## MoF6/SiCl4/H2 thermal ALD of Mo5Si3 (dosed in that order) on Si-terminated Mo5Si3(110), doses: 10 Pa for 2 s then 100 Pa for 10 s then 100 Pa for 10 s, with 5 s purges
a mean-field microkinetic model on r2SCAN+rVV10//rev-vdW-DF2 (worse than guessing on published processes) results
remark: this model missed its lab check; saturation is unsure, as dense layers rebuild the surface; no growth of Mo5Si3; that may be false, as this functional puts deposition too far uphill
net growth per cycle (GPC) of Mo at 300 °C: 0.00 atoms/nm²
net growth per cycle (GPC) of Si at 300 °C: 0.00 atoms/nm²
net growth per cycle (GPC) of Mo at 400 °C: 0.00 atoms/nm²
net growth per cycle (GPC) of Si at 400 °C: 0.00 atoms/nm²

## thermal atomic layer deposition of MoSi2 from Mo(C6H6)2 followed by SiHCl3 and then H2 on the Mo/Si-terminated (110) surface of tetragonal MoSi2, doses: 10 Pa for 2 s then 100 Pa for 10 s then 100 Pa for 10 s, with 5 s purges
a mean-field microkinetic model on r2SCAN+rVV10//rev-vdW-DF2 (worse than guessing on published processes) results
remark: this model missed its lab check; the model has no sink for the precursor's carbon, so any that stays limits growth; some by-products' volatility is assumed; no growth of MoSi2; that may be false, as this functional puts deposition too far uphill
net growth per cycle (GPC) of Mo at 200 °C: 0.029 atoms/nm²
net growth per cycle (GPC) of Si at 200 °C: 0.059 atoms/nm²

## thermal ALD of molybdenum on Mo(110) with MoCl5 as the precursor, followed by CH3CH2I and then H2, doses: 10 Pa for 2 s then 100 Pa for 10 s then 100 Pa for 10 s, with 5 s purges
a mean-field microkinetic model on optB88-vdW//rev-vdW-DF2 (worse than guessing on published processes) results
remark: this model missed its lab check; no growth of Mo; that may be false, as this functional puts deposition too far uphill
net growth per cycle (GPC) of Mo at 400 °C: 0.071 atoms/nm²